Co3Ti2Y (space group P4/mmm) / MACE-MPA-0 (machine-learned potential) / volume per atom 15.0 Å^3/atom
Al4Ni3Ru3Nb2 (space group P1), neutral Al-site vacancy (V_Al) (next to 5 Al, 1 Nb, 4 Ni and 4 Ru), 36 atoms per supercell, pure elements as reference / HSE06 (remark: doubtful: it includes the strain energy of another functional's geometry) / defect formation enthalpy ΔHf 3.01 eV
CuAg3 (space group P4/nmm) / HSE06 / density of states within about 0.2 eV of the Fermi energy 0.225 states/eV per atom
CuZrGe (space group Pnma), Zr-site Ti (Ti_Zr), 1/8 substitution / r²SCAN / a 6.523 angstrom / lattice parameter b 3.977 angstrom / lattice parameter c 7.361 angstrom / ⟨dNN⟩ (dopant site, 16-fold coordination) 3.037 angstrom / lattice volume change on a per-atom basis -1.233 %
Ga3InPAs3 (space group Pmm2), Ga-site Pb (Pb_Ga) (next to 3 As and 1 P), 1/12 substitution / r²SCAN / substitutional energy 1.86 eV
(001) IrScY surface (space group Pnma), film thickness 4.3 Å / vdW-DF3-opt2 (remark: doubtful: it includes the strain energy of another functional's geometry) / surface formation energy 1.03 J/m2
Al2InN3 (space group Cc) / GGA-PBEsol / calculated largest energy gap near the Fermi level 2.001 eV / calculated HOMO-LUMO energy gap ΔEHL 2.001 eV
Co2ZrSi2 (space group I4/mmm), Ag substituting for Zr, 1 in 5 / AM05 (remark: doubtful: it includes the strain energy of another functional's geometry) / substitutional energy 3.80 eV
Ta3Si5C8 (space group P3m1), Nb substituting for Ta (site 1 of 3), 16.7% Nb / AM05 / density of states within about 0.4 eV of the Fermi energy 0.320 states/eV per atom
(100) VTiO4 surface (space group Pmma), film thickness 7.6 Å / BEEF-vdW / density of states within about 0.2 eV of the Fermi energy 0.243 states/eV per atom / spin polarization P close to the Fermi level 85.43 % / largest on-site spin moment 1.407 Bohr magnetons
InAgPdHf (space group F-43m), In-site Cd (Cd_In), 1/8 substitution / LDA (remark: doubtful: it includes the strain energy of another functional's geometry) / substitutional energy 0.33 eV
(10-11) Ni2Co2Fe surface (space group R-3m), film thickness 4.2 Å / r²SCAN / E_vac − EF 4.68 eV
Cu2NiTi, slab cut parallel to the (001) plane, thickness ≈ 10 Å, indexed as {001} in the underlying tetragonal cell, Al substituted for the outermost Cu / optB86b-vdW / density of states within about 0.2 eV of the Fermi energy 0.451 states/eV per atom
Al4YMg (space group Immm) / r²SCAN / a 4.470 angstrom / lattice parameter b 6.579 angstrom / lattice parameter c 8.106 angstrom / volumetric mass density 3.081 g cm⁻³ / average nearest-neighbor distance 2.781 angstrom / separation of the closest pair of atoms 2.658 angstrom [expt.: Al4YMg (MgZn2 type, P63/mmc): density = 3.48 g/cm³ (X-ray density, X-ray diffraction)]
4H-SnS2, Sn-site Mo (Mo_Sn), 1/8 substitution / rVV10 (remark: doubtful) / substitutional energy -0.11 eV
Rb4Cl3Br (space group I4/mmm), S substituting for Cl (site 1 of 2), 1 in 15 / HSE06 / a 6.761 angstrom / lattice parameter c 13.49 angstrom / ⟨dNN⟩ (dopant site, 6-fold coordination) 3.396 angstrom / lattice volume change on a per-atom basis 0.467 %